Calculated properties

At the r2SCAN level, a self-trapped hole in Sr2SmSbO6 [P21/c] shows a trapping energy of 0.67 eV, a level above valence band of 1.86 eV and a distortion energy of 1.19 eV.
At the r2SCAN level, YPtGa [No. 62] shows a nearest neighbours (Pt–Ga) of 2.59 Å and a nearest neighbours (Y–Pt) of 2.92 Å.
At the r2SCAN level, diffusion of interstitial chromium in zinc-blende AlAs [No. 216] (+1 charge state, unpaired electrons: 5) shows a migration barrier (in all three dimensions) of 0.73 eV.
According to r2SCAN, the (100) facet of mawsonite Cu₆Fe₂SnS₈ (Cu₂S₂ termination above CuFe₂S₂, from the bulk band edges) has an electron affinity of 5.51 eV.